DFT results

crystal & space group & theory & result \\
\hline
PaO(IO4) & Pna21 & GGA-PBEsol & ρ 7.73 g/cm^3 \\
CuScC$_{2}$N$_{4}$ & R-3m, rhombohedral & r2SCAN+D4 & ρ 3.05 g/cm^3; formation energy with respect to competing phases 144 meV/atom \\